| crystal | symmetry | case | functional | remark | ²⁷Al Fermi contact coupling A_iso [MHz] | ²⁷Al anisotropic hyperfine constant b (A∥ = a + 2b) [MHz] |
|---|---|---|---|---|---|---|
| wurtzite AlN | P63mc | B on Al's site next to a vacancy of N, charge 0, spin 1/2, about Cs symmetry, nucleus: Al with 4 N at 1.88 to 1.94 Å, 3.01 Å from the atom with the most spin | PBEsol on HSE06 geometries | the isotropic part lacks core polarization | 17.3 | 0.95 |
| hexagonal La2O3 | - | Al-Al pair (AlLa–AlLa), charge +1, spin 1/2, about C1 symmetry, nucleus: Al with 4 O at 1.77 to 1.86 Å and 1 Al at 2.65 Å, part of the defect, 5.96 Å from the atom with the most spin | DD-PBE0 on HSE06 geometries | the isotropic part lacks core polarization | -0.04 | 0.09 |
| alpha-Al2O3 | - | Cd incorporated on the Al sublattice (CdAl), charge +1, spin 1, about C3 symmetry, nucleus: Al with 6 O at 1.84 to 2.01 Å, 2.01 Å from the atom with the most spin | PBEsol on HSE06 geometries | the isotropic part lacks core polarization | -5.52 | 0.16 |
| hafnium zirconium oxide HfZrO4 | Pc, no. 7 | Al-N pair (AlZr–NO), polar orthorhombic phase, Hf and Zr in alternate (001) planes, charge +3, spin 1/2, on the O site with 1 Hf and 2 Zr at a mean 2.11 Å, about C1 symmetry, nucleus: Al with 4 O at 1.79 to 1.90 Å, 1 N at 1.94 Å, 1 Hf at 2.92 Å and 1 Zr at 2.92 Å, part of the defect, 1.94 Å from the atom with the most spin | PBEsol on HSE06 geometries | the isotropic part lacks core polarization | 37.6 | 5.17 |
| cubic Y2O3 | - | Al-N pair (AlY–NO), charge 0, spin 1/2, on the Y site with 6 O at a mean 2.28 Å, about C1 symmetry, nucleus: Al with 3 O at 1.84 to 1.88 Å and 1 N at 1.95 Å, part of the defect, 1.95 Å from the atom with the most spin | PBEsol on HSE06 geometries | the isotropic part lacks core polarization | -33.8 | -0.75 |
| monoclinic Ga2O3 | - | Al-Ti pair (AlGa–TiGa), charge 0, spin 1/2, on the Ga site with 6 O at a mean 2.00 Å and the Ga site with 6 O at a mean 2.00 Å, about C1 symmetry, nucleus: Al with 6 O at 1.87 to 2.00 Å, part of the defect, 3.04 Å from the atom with the most spin | DD-PBE0 on HSE06 geometries | rough, as it's sensitive to the k-mesh; the isotropic part lacks core polarization | 23.2 | 1.04 |
| 4H-SiC | - | Al-B pair (AlSi–BC), 4H polytype, charge -1, spin 1/2, on the hexagonal site of Si and the quasi-cubic site of C, about Cs symmetry, nucleus: Al with 3 C at 1.96 Å and 1 B at 2.12 Å, part of the defect, 2.12 Å from the atom with the most spin | HSE06 | the isotropic part lacks core polarization | 71.8 | 28.7 |